## TlSbTeO6 (space group P312), (11-20) surface, 7.9 Å film
HISS results
ionisation energy: 8.3 eV

## La₃Ru₂Zn₉ (space group C2/m), Y_{La} defect (17-fold site), 1-in-6 replacement
r2SCAN+D3(BJ) results
electronic DOS in a window of about ±0.4 eV centered on the Fermi energy: 0.588 states/eV per atom

## Ga3AlPN2As (space group Pm)
DFT (r2SCAN) results
ρ: 4.896 g/cm^3
average nearest-neighbor distance ⟨dNN⟩: 2.073 Å
a-axis lattice constant: 5.794 Å
cell length b: 3.527 Å
unit cell dimension c: 6.142 Å
conventional-cell β: 90.13 degrees

## AlBiS₂ (space group P2/c), (001)-oriented surface, 11.8 Å thick film
WC results
calculated VBM–CBM gap: 0.0 eV

## Hf₃TaAl₂C₂ (space group P3m1), neutral Cᵢ defect, supercell size: 32 atoms
DFT (PBEsol) results
electronic DOS in a window of about ±0.4 eV centered on the Fermi energy: 0.336 states/eV per atom

## Sc₂AsS (space group R3̄m), (112̄0)-oriented surface, 7.5 Å thick film
r2SCAN+D3(BJ)-ATM results
WF: 3.5 eV

## Y₄Rh₃Pd (space group P4/mmm), neutral Rh_{Pd} defect, pure-element reservoirs, 32-atom supercell
PET-OMat-S (machine-learned potential) results
defect formation enthalpy ΔHf: 0.1 eV

## Cr₂HfVN₄ (space group R3m), (112̄0)-oriented surface, 7.6 Å thick film
SOGGA results
electronic DOS in a window of about ±0.2 eV centered on the Fermi energy: 0.667 states/eV per atom
spin polarization around the Fermi energy: 31.29 %
maximum local spin moment: 3.222 μB

## Li₆TaBiO₈ (space group Fmm2)
hybrid DFT (HSE06) results
ΔEf: -2.0 eV/atom

## KZnSb (space group P6̄m2), (112̄0)-oriented surface, 11.2 Å thick film
DFT (PBEsol) results
calculated VBM–CBM gap: 0.7 eV

## NaTl₂CrCl₆ (space group P3̄m1), (112̄0)-oriented surface, 13.8 Å thick film
hybrid DFT (HSE06) results
ionisation energy: 7.8 eV

## Ag₁₄GaSn (space group Amm2), neutral V_{Ag} defect (site 2 of 7), pure-element reservoirs, 32-atom supercell
hybrid DFT (HSE06) results
remark: doubtful: it includes the strain energy of another functional's geometry
defect formation enthalpy ΔHf: 0.9 eV